First-principles data

Cu₂SnY₂ (space group No. 65) was studied in r²SCAN, where its electronic density of states N(E_F) with SO coupling equals 0.71 per eV per atom.